First-principles data

According to r²SCAN+rVV10 with HSE06 band edges, R-3c AlF3(10-14)/P42/mnm SnO2(110), coincidence cell 3 has a barrier height for holes going from AlF3 to SnO2 of -3.07 eV and a barrier height for electrons going from SnO2 to AlF3 of 4.82 eV.

According to r²SCAN+rVV10 with HSE06 band edges, Fm-3m CoO(100)/Fd-3m CoCr2O4(100) has a barrier height for holes going from CoO to CoCr2O4 of 0.348 eV and a barrier height for electrons going from CoCr2O4 to CoO of 0.107 eV.

According to r²SCAN+rVV10 with HSE06 band edges, P4mm PbTiO3(100) on Fd-3m Si(110) has a barrier height for holes going from PbTiO3 to Si of -1.89 eV and a barrier height for electrons going from Si to PbTiO3 of -0.148 eV.

At the r²SCAN+rVV10 with HSE06 band edges level, P212121 BeO2H2(011)/R-3m Sr3P2O8(0001) shows a barrier height for holes going from BeO2H2 to Sr3P2O8 of -2.06 eV and a barrier height for electrons going from Sr3P2O8 to BeO2H2 of -1.99 eV.